DFT results

According to optPBE-vdW, Y2Cu3Al (Cm, No. 8) has a mean density of states in a window of roughly ±0.2 eV centred on EF of 0.674 states/eV per atom.
At the AM05 level, Nb2CoIr3 (R-3m, No. 166) shows a mean density of states in a window of roughly ±0.2 eV centred on EF of 1.344 states/eV per atom, a near-EF spin polarization of -6.73 % and a largest atomic spin magnetic moment of 0.408 Bohr magnetons.
At the DFT (r2SCAN) level, TaCo2Al (P4/mmm) shows a mean density of states in a window of roughly ±0.2 eV centred on EF of 0.642 states/eV per atom, an average vF of 4.137 10⁵ m/s, a Hill shear modulus of 102.9 GPa, a Hill-averaged Young's modulus of 266.8 GPa, a C11 of 340.0 GPa and a C12 of 160.7 GPa.
According to PET-MAD-S 1.6 (machine-learned potential), In3BP4 (R3m, No. 160) has a C44 of 31.65 GPa, a Poisson's ratio (Voigt–Reuss–Hill average) of 0.327, an empirical-model Hv of 4.504 GPa, an aggregate compressional wave velocity VP of 5.085 km/s, a vt (polycrystal) of 2.578 km/s and a Debye characteristic temperature from elastic data of 306.3 K.
According to DFT (PBEsol), Ag2CdGeSe4 (I-4, No. 82) has a ΔEf of -0.3 eV/atom.
According to DFT (PBEsol), InAl4N5 (R-3m, No. 166) has a CBM effective mass of 0.48 m₀.
At the DD-r2SCANH level, CsLaLuF7 (Amm2, No. 38) shows a theoretical energy band gap of 11.5 eV.
At the DFT (r2SCAN) level, Mo2IrRh (P4/mmm, No. 123) (+1.6% (001) biaxial strain) shows a (001) out-of-plane strain of -1.200 %.
At the r2SCAN+D3(BJ)-ATM level, ScNbO4 (C2/m, No. 12) (+2.4% (001) biaxial strain) shows a ΔE vs. the undeformed cell of 16.82 meV/atom and a direction-averaged in-plane stress σip (positive for tension) of 7.830 GPa.
According to optB88-vdW, Cd3ZnSeTe3 (R3m, No. 160) (-2.25% biaxial strain in (10-10), no Poisson relaxation) has a ΔE vs. the undeformed cell of 10.05 meV/atom and a direction-averaged in-plane stress σip (positive for tension) of -2.257 GPa.
According to PET-OMAD-S (machine-learned potential), ZnBAlS4 (I-4) has a Hill shear modulus of 31.16 GPa, a Hill-averaged Young's modulus of 80.37 GPa, a C11 of 94.50 GPa, a C12 of 34.69 GPa, a C13 of 57.42 GPa and a C33 of 89.02 GPa.
According to r2SCAN+D3(BJ)-ATM, Sr2CaRuSe6 (I4/m, No. 87) has a theoretical energy band gap of 0.0 eV.